First-principles data

Crystal	Space group	Case	Theory	Remark	Result
4H-silicon carbide	#186	nearest-neighbor B_Si–V_C pair, 4H polytype, charge 0, spin 1/2, on the hexagonal site of C and the quasi-cubic site of Si, about Cs symmetry, nucleus: C with 4 Si at 1.88 Å, 1.88 Å from the atom with the most spin, mean of 2 alike	r2SCAN on HSE06 geometries	in a test radical the isotropic part was over 25% off the all-electron value	A_iso(¹³C) 15.5 MHz; ¹³C anisotropic hyperfine parameter b (A∥ = a + 2b) 3.42 MHz
interstitial F at the (211) twin boundary in θ-CuAl2	-	1.36 solute atoms per nm²	RPBE	not checked against measurements; may include another fault beside the boundary	segregation energy from the same sort of site in bulk CuAl2 (negative if bound) at the most stable site -0.38 eV
polar orthorhombic ZrO2 (space group 29) with a cation-site Ce fraction of 3.12%	-	stress-free, one quasi-random Zr31CeO64 cell	HSE06 on r2SCAN+rVV10 geometries	not checked against measurements	calculated bandgap energy (counting any defect levels) 4.03 eV
[Zn(SO4)(OH)(H2O)4]⁻ in aqueous solution	-	octahedral, singlet, ligand bound by 1 sulfuryl O; ligand, in any protonation state: sulfate	ωB97M-V/SMD//B3LYP-D4 with no outer waters	-	IAO-derived charge on the zinc atom 1.55 e; SO4 ligand charge (IAO) -1.73 e; net charge of the coordinated OH group in the intrinsic atomic orbital basis -0.85 e; IAO charge per coordinated H2O (avg.) 0.01 e; IAO charge on the most positive H 0.427 e
gaseous GaBr2I	-	name: dibromoiodogallium	ωB97X-D3(BJ)	-	mode 1 harmonic frequency (6 modes sorted low to high) 70 cm^-1; mode 2 harmonic frequency (6 modes sorted low to high) 80 cm^-1; mode 3 harmonic frequency (6 modes sorted low to high) 108 cm^-1; mode 4 harmonic frequency (6 modes sorted low to high) 213 cm^-1; mode 5 harmonic frequency (6 modes sorted low to high) 342 cm^-1; mode 6 harmonic frequency (6 modes sorted low to high) 362 cm^-1
aqueous reaction H2O + Si(OH)3(OSi(OH)(OSi(OH)3)2) → Si(OH)4 + Si(OH)3(OSi(OH)2(OSi(OH)3))	-	undissociated molecules at 1 mol/L in pure water, no explicit solvent	LC-ωPBE-D3(BJ)/SMD//B3LYP-D4	checked against only a few measurements	Δ_rG(25 °C) 19.0 kJ/mol
antipolar o-Hf0.5Zr0.5O2 (Pbca) with 3.12% Mg cation substitution compensated by 1.56% vacancies on the O sublattice	-	clamped to the polar phase's (001) plane at -1% biaxial strain, in its own lowest orientation, one quasi-random Zr16Hf15MgO63 cell	HSE06 on r2SCAN+rVV10 geometries	not checked against measurements	ΔE relative to the polar Pca2_1 film -13.9 meV per formula unit
ionizing electron–TiCl3(OH) collision producing TiCl3 + OH⁺ + 2e in the gas phase	-	-	r2SCAN-D4//ωB97X-D3(BJ)	not checked against measurements	0 K thermochemical limit for the reaction 17.57 eV
Ta at the Σ7 (321)[-111] symmetric tilt grain boundary in bcc Mo	-	substituting for Mo 3.3 Å from the boundary plane, one solute atom per 0.93 nm²	DFT-r2SCAN	this method missed its lab check	energy change on moving the solute from a substitutional site in bulk Mo to the segregation site 0.10 eV
interstitial H in non-crystalline Ga-Zn oxide of metal ratio Ga:Zn = 2:1	-	-	DD-PBE0 + transition-state theory with r2SCAN prefactors	a learned potential made the glass; the activation energy is too high, to judge by measurements	σ(E_a) of the defect diffusivity across samples, q = +1, T = 100–400 °C 0.12 eV
orthorhombic CaPtGa	#62	r2SCAN structure, axes b < a < c	LAK	-	ρλ along the a axis at constant λ 14.8 ×10⁻¹⁶ Ω m²; (ρ₀λ)_b, constant mean free path 10.5 ×10⁻¹⁶ Ω m²; ρ₀λ product along c (constant mean free path approximation) 23.4 ×10⁻¹⁶ Ω m²; resistivity times electron mean free path (same λ for all states, from the directional mean of the conductivity) 14.6 ×10⁻¹⁶ Ω m²
NbH(CH3)3Cl···AlH2Cl product complex formed by gas-phase ligand exchange between Nb(CH3)3Cl2 and AlH3	-	singlet	ωB97X-D3(BJ)	-	separation of the aluminum and chlorine atoms between which the reaction forms a bond 2.11 Å; Al-Cl Mayer bond order (bond formed by the reaction) 1.12
the (323) twin boundary in C11b MoSi2	-	-	DFT-PBEsol	not checked against measurements	work of separation per unit area 3.71 J m-2
InO2 → InO + O (gas phase)	-	-	PBE0-D3(BJ)//ωB97X-D3(BJ)	not checked against measurements	D_0 2.32 eV
adsorbate-free Rh (111) facet	-	surface Rh atom (bonded to H and 9 Rh, and to C of the adsorbate; level with the adsorbate-free surface's top heavy atom) beside intact adsorbed MgCp2, coverage 1.01 per nm²	RPBE ΔSCF on r2SCAN+rVV10 geometries	its lab check passed, but had no case like this; partly dissociated, with a bond stretched by over 18%; at best metastable, as a reacted form is lower	rhodium 3d5/2 electron binding energy below the Fermi level after calibration against a single experimental peak 306.92 eV; rhodium 3d5/2 core-electron binding energy shift (ΔCEBE) from the same level in the substrate -0.30 eV
La-doped wurtzite AlN (8.33% of cations replaced), dopants in full columns along [0001]	-	stress-free, Al44La4N48 cell	DFT-r2SCAN	the same calculation in r2SCAN+rVV10 missed its lab check	electromechanical coupling coefficient k_t² 2.7 %
amorphous In-Ga-Zn oxide (In:Ga:Zn = 1:4:1)	-	H on metal at an O vacancy holding two H (charge 0)	HSE06 on r2SCAN geometries	such values missed their lab check, which had only other elements; a learned potential made the glass	absolute ²H quadrupole coupling constant C_Q, averaged over 4 sites 0.081 MHz; smallest absolute ²H quadrupole coupling constant C_Q among 4 sites 0.070 MHz; largest absolute ²H quadrupole coupling constant C_Q among 4 sites 0.099 MHz; 1σ spread in the magnitude of C_Q(²H) across 4 sites 0.013 MHz
isolated neutral Al–As diatomic system	-	lowest electronic state found, relative to the separate atoms	scalar-relativistic Hartree-Fock	not checked against measurements	pair interaction energy at an interatomic distance of 0.2 Å 8202.1 eV; pair interaction energy at an interatomic distance of 0.25 Å 5146.1 eV; pair interaction energy at an interatomic distance of 0.3 Å 3368.2 eV; pair interaction energy at an interatomic distance of 0.35 Å 2277.4 eV; pair interaction energy at an interatomic distance of 0.4 Å 1595.4 eV; pair interaction energy at an interatomic distance of 0.45 Å 1158.3 eV
reactant complex of the gas-phase ligand exchange Pt(acac)2 + Zn(C2H5)2 → Pt(C2H5)(acac) + Zn(C2H5)(acac)	-	singlet; acac: acetylacetonate	ωB97M-V//ωB97X-D3(BJ)	not checked against measurements	H − H(separated reactants) at 298 K -58.1 kJ/mol
bare (101) surface of anatase TiO2	-	surface Ti atom (bonded to 5 O, and to O of the adsorbate; 0.7 Å below the adsorbate-free surface's top heavy atom; one of 2 alike) beside reacted hexafluoroacetylacetone (enol) (split into C5HF6O2 (on Ti) and H (on O)), coverage 0.86 per nm²	r2SCAN ΔSCF on r2SCAN+rVV10 geometries	its lab check passed, but had no case like this; other products may be lower; less sure for a transition metal in a compound	Ti 2p3/2 BE shift from the substrate line (initial-state part only) -0.10 eV
gas-phase reaction SBr2 → SBr + Br	-	-	PBE0-D3(BJ)	-	S-L bond length in the reactant (L = leaving ligand, bound through Br) 2.171 Å; summed Wiberg-Mayer bond order to the departing ligand 0.99; relaxed bond stiffness (inverse compliance) of the bond being cleaved 239 N/m; net Bader charge on the leaving group in the reactant -0.08 e; unrelaxed electronic dissociation energy 228 kJ/mol
gaseous HfCl3(OCH2CF3)	-	name: trichloro(2,2,2-trifluoroethoxo)hafnium	binary-encounter-Bethe (BEB) theory on Hartree-Fock orbitals with an ωB97M-V threshold	not checked against measurements; Hartree-Fock's electronic state may differ from DFT's	total cross section for ionization by electron impact at 12 eV 0.0343 Å²; total cross section for ionization by electron impact at 15 eV 1.15 Å²; total cross section for ionization by electron impact at 20 eV 4.85 Å²; total cross section for ionization by electron impact at 30 eV 10.9 Å²; total cross section for ionization by electron impact at 50 eV 16.8 Å²; total cross section for ionization by electron impact at 70 eV 18.7 Å²
fluorinated monoclinic HfO2(-111), with 18.3 F per nm²	-	reaction Hf(dmae)2* + 2 F* → Hf vacancy + HfF2(dmae)2(g) (dmae = 2-dimethylaminoethoxide) at a top Hf atom (originally bonded to already come out onto the surface, 6.3 Å from its site, and has 6 F), in a rebuilt form of the surface, 1.31 nm² cell	HSE06-D3(BJ)//r2SCAN+rVV10	not checked against measurements; includes a rearrangement of the surface; the last uptake includes an O atom's return to its site; the surface has many rebuilt forms, and lower ones may exist; the surface is metastable, as it has a lower form	desorption energy of the volatile etch product 4.03 eV
pristine GaAs (110) facet	-	O atom (in ClMoO2; bonded to Mo, and to Ga of the surface; one of 2 alike) of the adsorbed product of the step MoO2Cl2 → MoO2Cl* + Cl*, coverage 0.74 per nm²	r2SCAN ΔSCF on r2SCAN+rVV10 geometries	its lab check passed, but had no case like this; the product may have lower forms; less sure, as electrons probably drifted into a level that the hole pulls down	O 1s binding energy (referenced to the vacuum level of the adsorbate-free surface, calibrated to one measured line) 536.06 eV